Simulation summary

| formula | system | functional | remark | passivation reaction energy (negative if exothermic) exchanging atoms with Ge and α-Ga (Fermi level at mid-gap of GaN) [eV] |
|---|---|---|---|---|
| Ga dangling-bond site backed by three N and substituted with Ge, near the interface of Si₃N₄ on the polar orientations of GaN | in the GaN, 0.6 Å away from interface 1 with Si₃N₄, gallium face (0001) | HSE06 | one site in one model; a hybrid's energy for a metal is a doubtful reference; not checked against measurements | 1.03 |